Simulation summary

| crystal | symmetry | method | ε$_1$ at 633 nm | ε$_2$ at 633 nm |
|---|---|---|---|---|
| GaLa$_4$SeS$_2$ | P2/m, no. 10 | r2SCAN+rVV10 | -1.6 | 6.3 |
| HfTa2 | P63/mmc | DFT-r2SCAN | 3.9 | 27 |
| GaAu$_{11}$La | C2/m, no. 12 | DFT-r2SCAN | -9.9 | 15 |
| Rh$_2$Y$_5$Ge | I4/mcm, no. 140 | DFT-r2SCAN | -0.43 | 18 |